DFT results

compound  case  method  remark  energy change from the stoichiometric interface (relative to O2 at 0 K, uncorrected) [eV per O removed]
MFM capacitor at V = 0 (film: Pca21 HfO2 (001), both electrodes: Mo (110))  8 cation planes thick, bcc Mo strained to fit the film, abrupt single-domain model, polarization counted from cubic fluorite, with 1 O removed for each outermost cation at its top interface, polarized toward the top interface  RPBE on r2SCAN+rVV10 geometries  not checked against measurements; an energy is sensitive to the k-mesh; includes any change in the interface's reconstruction  4.05